With r2SCAN+rVV10, we obtain for CdLuAsSe (P3m1) a bulk modulus B0 of 68 GPa.

Calculations on the (211) surface of HfZr2Si (P42/n) with r²SCAN yield a work function of 4.00 eV.

Calculations on ordered Mg0.2Zn0.8Te (I-4) with DD-RSH-CAM with spin-orbit coupling yield a computed DD-RSH-CAM minimum direct gap minus fundamental gap of 0.00 eV.

With r²SCAN, we obtain for Hf3GeO2(AsO4)4 (Cm) a magnetic moment per atom of 0.00 Bohr magnetons per atom.

With r²SCAN, we obtain for Mn9Al (P4/mmm) a mass density of 5.85 g/cm³, an energy relative to the most stable decomposition products of 21 meV atom⁻¹, an energy of cohesion of 3.32 eV/atom and a density of states at the Fermi level of 0.69 per eV per atom.

With r2SCAN+U, we obtain for the Cr2KO4(001) surface (P21/m) a surface energy γ of 0.54 J/m2.

With r²SCAN, we obtain for SrSi7N10 (Pc) a shallow-donor binding energy in the hydrogenic effective-mass approximation of 49.76 meV, a donor Bohr radius of 11.0 Å and a static dielectric constant for point-charge screening of 14.0.

Calculations on RhRu3 (C2/m) with r²SCAN yield a magnetic moment per atom of 0.00 Bohr magnetons per atom.

With r2SCAN+rVV10, we obtain for BaLaH2OF (P4/nmm) a bulk modulus B0 of 63 GPa.

Calculations on the InRbTe2(110) surface (I4/mcm) with r2SCAN+rVV10 yield a surface energy γ of 0.30 J/m2.

With r²SCAN, we obtain for Bi6Ca4O13 (Amm2) a magnetic moment per atom of 0.00 Bohr magnetons per atom.

Calculations on RbAu (Cmcm) with HSE06+D3 yield a formation energy of -0.13 eV/atom.